Simulation summary

formula & symmetry & system & functional & remark & result \\
\hline
a-InGaZnO (In:Ga:Zn = 1:4:1) & - & O atom (bonded to 3 Ga; 3.89 Å from the defect) at interstitial H (charge +1; as a hydroxyl; nearest metals Ga at 2.4 Å, Ga at 2.4 Å, Ga at 2.8 Å, Zn at 2.9 Å and Ga at 3.0 Å) & r2SCAN meta-GGA & not checked against measurements; a learned potential made the glass; without the cell's charged background, about 0.2 eV higher per unit of positive charge; with the core hole its sign may differ & O 1s binding energy shift without final-state effects, relative to the O average in the defect-free film 0.53 eV; ΔE_B(O 1s, initial state) with respect to the same site in the defect-free cell -0.05 eV \\
monoclinic P21/c HfO2 with 6.25% cation-site Y doping and 1.56% of O sites vacant for charge compensation & - & clamped to the polar phase's (001) plane at +3% biaxial strain, in its own lowest orientation, one quasi-random Hf30Y2O63 cell & r2SCAN+rVV10 & not checked against measurements & relative energy with respect to the ferroelectric Pca2_1 film -98.6 meV per formula unit \\
gaseous CaH & - & name: calcium monohydride & binary-encounter-Bethe (BEB) theory on G0W0 levels//ωB97X-D3(BJ) & not checked against measurements & incident electron energy at maximum ionization cross section 31 eV \\
SnS2 & P-3m1, no. 164 & 1T polytype, in tension along [0001], other stresses relaxed & rev-vdW-DF2 & not checked against measurements & nominal tensile strain at the stress maximum 12.5 % \\